Within r²SCAN shifted to the HSE06 gap, NaLiGa2Si4O12 (C2) is found to have a long-wavelength index of refraction of 1.66, a high-frequency relative permittivity of 2.76, a 589 nm refractive index of 1.68, a zero-frequency electronic birefringence Δn(0) of 0.008, an optical birefringence at 589 nm of 0.008 and a V-number of 75.